Simulation summary

Formula, Space group, System, Functional, Calculated lowest direct band-gap energy E_dir [eV]
Ba2TiSnO6, P4/mmm, -, GGA-PBE, 1.918
Hf2ZrS5Se, P3m1, -, optB88-vdW, 1.116
ZnTeO4, F-43m, -, PBE0@PBE, 4.346
MgGa2N2F2, F-43m, using the MgAl2N2F2 cell parameters, r²SCAN, 0.798
Mg3SeTe2, P-6m2, -, GGA-PBE, 1.030
HfZrO4, I41/a, -, mBJ, 5.505
Mo4SSe7, Pm, +1.2% uniaxial strain along [100], HSE06@PBE, 1.501
ordered In0.25Ga0.75Se0.75S0.25, P3m1, shear strain of +3% between the [11-20] and [0001] directions, PBE0@PBE, 1.951
ordered ZnS0.5Se0.5, P3m1, under 2 GPa pressure, HSE, 2.581
Hg3Zn3S5Se, P3m1, -, GGA-PBEsol, 0.285
ordered Mo0.25W0.75Te2, Imm2, uniaxial strain ε = -1.5% along [001], r²SCAN, 1.043
Ba2OBr2, Ibam, using the Ba2OI2 cell parameters, GGA-PBE, 3.372